Computed values

kyawthuite (BiSbO4) / DFT-PBE / formation energy per atom -1.32 eV/atom